Simulation summary

With PBE+D3, we obtain for WTe<sub>2</sub> (space group Pmn2<sub>1</sub>) a spin contribution to the W magnetic moment of 0.00 μ_B.